DFT results

Task: estimate the r2SCAN meta-GGA result for a neutral aluminum-on-nickel antisite in tetragonal Ni₂ZnAl₂ (P4/mbm, No. 127) (supercell of 30 atoms).
Answer: density of states within about 0.4 eV of the Fermi level 0.243 states/eV per atom

Q: What does r2SCAN meta-GGA give for a substitutional vanadium impurity at the titanium site in tetragonal Hf₂ZrTiO₈ (P-42m, No. 111) (1 in every 4 substituted)?
A: The substitution energy is 2.4 eV.

Q: What does CHGNet 0.3.0 (machine-learned potential) give for cubic Hf₂MnRh (Fm-3m, No. 225)?
A: The volume is 17 Å³/atom.

Task: estimate the HSE06 hybrid DFT result for monoclinic ZnInGeAs₃ (Cm, No. 8) (remark: doubtful: it includes the strain energy of another functional's geometry).
Answer: formation energy -0.3 eV/atom

Q: What does WC give for the (001) surface of InGaAl2O6 (C2/c) (10.4 Å film)?
A: The theoretical smallest direct gap is 1.668 eV.

Q: What does DFT-LDA give for a sheet of HfZrSSe3 (Cm) (3 layers)?
A: The theoretical band gap is 0.4 eV.

Q: What does DFT (PBEsol) give for a (001) slab of cubic CaSnF₆ (Fm-3m, No. 225) (4.2 Å thick)?
A: The electron affinity is 3.4 eV.

Q: What does r2SCAN+rVV10 give for a (001) slab of orthorhombic strontium peroxide (Immm, No. 71) (9.7 Å thick)?
A: The ionization energy is 3.6 eV.

Q: What does PBEsol+D3(BJ) give for InSeF (C2/m)?
A: The mean electron effective mass is 0.24 m_e.

Q: What does optPBE-vdW give for a (001) slab of tetragonal NbMo₂ (I4/mmm, No. 139) (4.8 Å thick)?
A: The density of states within about 0.2 eV of the Fermi level is 2.070 states/eV per atom.

Task: estimate the HSE06 hybrid DFT result for the (101) surface of MgGa2Te4 (I-42m) (5.4 Å film).
Answer: surface energy 0.3 J/m2

Q: What does MACE-MPA-0 (machine-learned potential) give for a (010) slab of orthorhombic VNiSi (Pnma, No. 62) (7.0 Å thick)?
A: The surface energy is 2.6 J/m2.